Crystal & Symmetry & System & Method & Remark & Net moment [μB/atom] \\
\hline
MnO₄ & #10 & antiferromagnetic order between adjacent (001) planes & HSE06+D3(BJ) & - & 0.01 \\
MgCrF5 & C2/c & spins up-down-up-down & GGA-PBEsol & - & 0.00 \\
Ti3Co5Al2 & P4/mmm & +1.2% biaxial strain in the (001) plane & GGA-PBEsol & doubtful & 0.20 \\
CsMnFeO6 & P-31m & - & HSE & not the ground state; doubtful & 0.55 \\
Co5Pd4Ni & P3m1 & - & OFR2 & - & 1.11 \\
FePdAs & #129 & - & r2SCAN+SOC & - & 0.93 \\
Hf₄MnFe₃ & #123 & - & optPBE-vdW & - & 0.03 \\
Sr₃HfFe₂O₉ & #123 & - & DFT-LDA & - & 0.45 \\